At the DFT-r2SCAN level, Li4Mg2AlSi (#115) shows a density of 1.59 g/cm³, an energy above competing phases of 37 meV/atom, a cohesive energy of 2.42 eV/atom and a states at Fermi level of 0.16 per eV per atom.
At the r2SCAN+rVV10 level, K2PtTe (P63/mmc) shows a density of 5.90 g/cm³, an energy above competing phases of 345 meV/atom, a cohesive energy of 3.18 eV/atom and a states at Fermi level of 0.04 per eV per atom.
According to DFT-r2SCAN, Hf2SnO6 (#14) has a density of 9.02 g/cm³, an energy above competing phases of 36 meV/atom and a cohesive energy of 6.79 eV/atom.
According to DFT-r2SCAN, CaAgTiNbO6 (#146) has a density of 5.38 g/cm³ and a cohesive energy of 6.06 eV/atom.
According to DFT-r2SCAN, LuOsSi3 (#107) has a density of 8.90 g/cm³, an energy above competing phases of 85 meV/atom, a cohesive energy of 5.83 eV/atom and a states at Fermi level of 0.36 per eV per atom.
According to DFT-r2SCAN, RaAg2GeO4 (#23) has a density of 7.50 g/cm³, an energy above competing phases of 33 meV/atom and a cohesive energy of 4.35 eV/atom.
According to r2SCAN+rVV10, Ba6O (#148) has a density of 4.03 g/cm³, an energy above competing phases of 41 meV/atom, a cohesive energy of 3.08 eV/atom and a states at Fermi level of 0.72 per eV per atom.
According to DFT-r2SCAN, FeCo2 (#164) has a density of 8.59 g/cm³, an energy above competing phases of 22 meV/atom, a cohesive energy of 4.81 eV/atom and a states at Fermi level of 0.81 per eV per atom.
According to DFT-r2SCAN, NiCrO2 (#11) has a density of 5.46 g/cm³, an energy above competing phases of 107 meV/atom and a cohesive energy of 5.16 eV/atom.
At the DFT-r2SCAN level, Ge2IrO6 (#136) shows a density of 8.14 g/cm³, an energy above competing phases of 52 meV/atom and a cohesive energy of 5.02 eV/atom.
According to DFT-r2SCAN, Pd2Au3 (#12) has a density of 16.24 g/cm³, an energy above competing phases of -3 meV/atom, a cohesive energy of 3.80 eV/atom and a states at Fermi level of 0.30 per eV per atom.
At the DFT-r2SCAN level, A-type Dy2O3 shows a density of 9.19 g/cm³ and an energy above competing phases of 46 meV/atom. Experimentally, Dy2O3 (Ia-3) has a density of 8.16 g/cm³.
At the DFT-r2SCAN level, CoNi2H4 (#123) shows a density of 6.59 g/cm³, a cohesive energy of 3.27 eV/atom and a states at Fermi level of 0.377 per eV per atom.
According to DFT-PBEsol, Zn2SiO4 (R-3) has a density of 4.25 g/cm³ and an energy above competing phases of -26 meV/atom. In the lab, Zn2SiO4 (R-3) shows a density of 4 g/cm³ (willemite, specific gravity).
At the DFT-r2SCAN level, YNb5C6 (C2/m) shows a density of 7.31 g/cm³, an energy above competing phases of 47 meV/atom, a cohesive energy of 7.42 eV/atom and a states at Fermi level of 0.30 per eV per atom.
According to r2SCAN+rVV10, AlTe (R3m) has a density of 4.10 g/cm³, an energy above competing phases of 2 meV/atom and a cohesive energy of 3.56 eV/atom.
According to DFT-r2SCAN, WIrB4 (#187) has a density of 12.38 g/cm³, an energy above competing phases of 59 meV/atom, a cohesive energy of 6.88 eV/atom and a states at Fermi level of 0.31 per eV per atom.
At the r2SCAN+rVV10 level, In4C6Te5 (R3m) shows a density of 5.23 g/cm³, an energy above competing phases of 22 meV/atom and a cohesive energy of 4.86 eV/atom.
At the DFT-r2SCAN level, PbGeO3 (#36) shows a density of 6.68 g/cm³, an energy above competing phases of 56 meV/atom and a cohesive energy of 4.64 eV/atom. Measurements on PbGeO3 (phase not stated) find a density of 6.54 g/cm³ (single crystal).
According to SCAN, Sr2Hg3CdO6 (#12) has a density of 7.31 g/cm³.
At the vdW-DF-cx level, Pb5BiTe6 (#164) shows a density of 8.28 g/cm³, an energy above competing phases of 42 meV/atom and a states at Fermi level of 0.37 per eV per atom.
According to DFT-PBEsol, Li4Rh (#87) has a density of 2.90 g/cm³ and a states at Fermi level of 0.50 per eV per atom.
According to DFT-r2SCAN, Fe2AlB2 (Cmmm) has a density of 5.88 g/cm³, an energy above competing phases of 5 meV/atom, a cohesive energy of 5.37 eV/atom and a states at Fermi level of 0.13 per eV per atom.
At the DFT-r2SCAN level, NiPd3O8 (#164) shows a density of 6.12 g/cm³, an energy above competing phases of 34 meV/atom and a cohesive energy of 3.83 eV/atom.
According to DFT-r2SCAN, Zn2Pt3O8 (#12) has a density of 9.34 g/cm³, an energy above competing phases of 56 meV/atom and a cohesive energy of 4.18 eV/atom.
At the DFT-r2SCAN level, Be4B6O12S (#217) shows a density of 2.94 g/cm³, an energy above competing phases of -47 meV/atom and a cohesive energy of 6.51 eV/atom.
At the DFT-r2SCAN level, ZrTi3 (#59) shows a density of 5.17 g/cm³, an energy above competing phases of 46 meV/atom, a cohesive energy of 4.89 eV/atom and a states at Fermi level of 0.94 per eV per atom.
According to DFT-r2SCAN, Ac4IrCSeI (#6) has a density of 8.33 g/cm³, an energy above competing phases of 53 meV/atom, a cohesive energy of 5.25 eV/atom and a states at Fermi level of 0.21 per eV per atom.
According to DFT-r2SCAN, RbZr5N6 (P-3m1) has a density of 6.46 g/cm³, an energy above competing phases of 16 meV/atom, a cohesive energy of 6.53 eV/atom and a states at Fermi level of 0.24 per eV per atom.
At the DFT-r2SCAN level, PdO2 (#164) shows a density of 6.49 g/cm³, an energy above competing phases of 17 meV/atom and a cohesive energy of 3.69 eV/atom. As measured, PdO2 (rutile, P42/mnm) has a density of 7.44 g/cm³ (powder, pycnometric).
According to DFT-r2SCAN, LiAg3 (P63/mmc) has a density of 8.29 g/cm³, an energy above competing phases of 1 meV/atom, a cohesive energy of 2.66 eV/atom and a states at Fermi level of 0.31 per eV per atom.
According to r2SCAN+U, Cu3O4 (#14) has a density of 6.01 g/cm³ and an energy above competing phases of 79 meV/atom.